Simulation summary

Calculations on a (100) slab of In3NP2 (Imm2) (thickness t = 7.9 Å) with r2SCAN+D3(BJ)-ATM yield an electron affinity of 4.21 eV. With r²SCAN, we obtain for neutral neon at an interstitial site in KTlSe2 (I4/mcm) (32-atom cell, chemical potentials of the pure elements) a defect formation energy of 1.20 eV. With DFT-LDA, we obtain for boron incorporated on the zinc sublattice (site 2 of 6) in CdZn6S7 (R3m) (substituted fraction x = 1/18) a calculated widest gap near the Fermi level of 1.228 eV and a calculated gap between filled and empty levels of 0.000 eV. With r²SCAN, we obtain for a neutral magnesium-on-barium antisite defect in BaMgAu (P31m) (27 atoms/cell) a mean outward shift of the defect site's first shell of neighbours of -0.338 Å and a largest shift of a host atom of 0.522 Å.